Q: What does LDA give for 2H-TaS2 (space group P63/mmc) (-1.5% uniaxial strain along [11-20])?
A: The DOS near EF (about ±0.2 eV) is 0.757 states/eV per atom, the strain energy is 2.497 meV per atom and the σ (uniaxial, tension positive) is -3.021 GPa.